Crystal	Space group	Case	Functional	Remark	Surface energy σ [J m⁻²]
Ti2W	I4/mmm	(110) surface, 11.3 Å film	r2SCAN	-	2.3
Sc<sub>6</sub>SiSe<sub>3</sub>S<sub>2</sub> (010)	C2/m	16.8 Å thick film	HSE06	doubtful: it includes the strain energy of another functional's geometry	1.0
Li<sub>2</sub>O (dilithium oxide)	Fm-3m	(311) face, 5.5 Å thick film	HISS	doubtful: it includes the strain energy of another functional's geometry	1.6
CoAu2AgIn	P3m1	(11-20) surface, 8.7 Å film	PBEsol	doubtful: the cells may differ in a second way, such as a distortion that only some of them made, so their differences needn't come from the stated change	1.1
NiPt<sub>5</sub>Co<sub>4</sub> (110)	P4/mmm	3.8 Å thick film	PBEsol	-	2.5
Rh<sub>2</sub>ZrSc (110)	Fm-3m	6.8 Å thick film	HSE06	doubtful: it includes the strain energy of another functional's geometry	1.6
CdGa4Bi4S	R3m	(010) surface, 4.4 Å film	HSE06	doubtful: it includes the strain energy of another functional's geometry	0.3
SrCa2Au3	P4/mmm	(110) surface, 10.3 Å film	HSE06	doubtful: it includes the strain energy of another functional's geometry	0.6
In2Ga2BAs5	I-4m2	(100) surface, 5.9 Å film	PBEsol	-	0.6
Zn<sub>7</sub>Ta<sub>6</sub> (10-11)	R-3m	8.5 Å thick film	r2SCAN+SOC	doubtful: it includes the strain energy of another functional's geometry	2.6
MnLiF<sub>4</sub> (010)	P2<sub>1</sub>/c	9.3 Å thick film	SevenNet-l3i5 (machine-learned potential)	-	0.3
Ag4SnSe5	I4/m	(001) surface, 5.5 Å film	HISS	doubtful: it includes the strain energy of another functional's geometry	0.2